Simulation summary

Sr8GaGe2 (space group C2/m) was studied in DFT-r2SCAN, where its formation energy equals -0.37 eV per atom.
Within r2SCAN+rVV10, CuNiMnTe3 (space group P21/m) is found to have a calculated E$_{g}$ (with SOC) of 0.00 eV.
PdAgSe$_{2}$ (space group R$\bar{3}$m) was studied in DFT-r2SCAN, where its mean Ag Bader volume equals 18.9 Å3, its mean Pd Bader volume equals 16.0 Å3 and its mean Se Bader volume equals 21.7 Å3.
Within DFT-r2SCAN, Y12Co6Ga (space group Im-3) is found to have a volume magnetization μ$_{0M}$ of 0.028 T and a spin polarisation P(E$_{F}$) of -43 %.
Within DFT-r2SCAN, Mg3Pd7 (space group C2/m) is found to have an average interband dielectric loss factor ε″ over the 800–2500 nm band of 34.
kesterite CZTSe was studied in DFT-r2SCAN, where its mean Cu Bader volume equals 15.4 Å3, its mean Zn Bader volume equals 14.8 Å3, its mean Sn Bader volume equals 21.8 Å3 and its mean Se Bader volume equals 29.4 Å3.
GaPtRuSc (space group F$\bar{4}$3m) was studied in DFT-r2SCAN, where its number of electrons in occupied 4s states per Ga atom equals 1.2, its E$_{F}$-referenced center of mass of the occupied Ga 4s partial DOS equals -7.65 eV, its number of electrons in occupied 4p states per Ga atom equals 2.3 and its E$_{F}$-referenced center of mass of the occupied Ga 4p partial DOS equals -4.08 eV.
Ba3Mn2NbO9 (space group C2/m) was studied in r2SCAN+U, where its calculated bandgap energy equals 0.94 eV.
Within r2SCAN+rVV10, ThNa$_{2}$Rb$_{2}$S$_{4}$ (space group C2/m) is found to have a b-axis hole mass m$_{h}$,b of 1.5 mₑ, a hole effective mass at 3° from the a axis of 4.0 mₑ and a hole effective mass at 3° from the normal to the ab plane of 42 mₑ.
CoPd2Pt6 (space group P-6m2) was studied in DFT-r2SCAN, where its formation energy equals -0.02 eV per atom.
InTl$_{3}$At$_{4}$ (space group I4/mmm) was studied in r2SCAN+rVV10 shifted to the HSE06 gap, where its calculated absorption onset relative to the band gap equals 0.25 eV, its threshold energy for direct absorption of 10 per micrometer equals 2.62 eV, its direct absorption coefficient at 589 nm equals 4.2 per μm and its maximum theoretical PV efficiency for a 0.5-micrometer-thick absorber (direct absorption only) equals 26.0 %.
AlGaCu$_{2}$La (space group P4/nmm) was studied in DFT-r2SCAN, where its g(E$_{F}$) equals 0.65 per eV per atom.